trirutile-type LiFe2F6 by r2SCAN+U shifted to the HSE06 gap => ideal PCE at 0.5 μm absorber thickness (direct transitions only) 2.8 %
Cs2AgPuCl6 [#225] by r2SCAN+rVV10 shifted to the HSE06 gap => ideal PCE at 0.5 μm absorber thickness (direct transitions only) 0.6 %
Cs3U2SCl10 [#139] by r2SCAN+U shifted to the HSE06 gap => ideal PCE at 0.5 μm absorber thickness (direct transitions only) 16.0 %
Rb2ClF6 [#139] by r2SCAN shifted to the HSE06 gap => ideal PCE at 0.5 μm absorber thickness (direct transitions only) 9.2 %
C16H10O4 [#14] by r2SCAN+rVV10 shifted to the HSE06 gap => ideal PCE at 0.5 μm absorber thickness (direct transitions only) 9.6 %
Cr(O2)F4 [#2] by r2SCAN+rVV10 shifted to the HSE06 gap => ideal PCE at 0.5 μm absorber thickness (direct transitions only) 7.8 %
In2UBr6 [#14] by r2SCAN+U shifted to the HSE06 gap => ideal PCE at 0.5 μm absorber thickness (direct transitions only) 9.2 %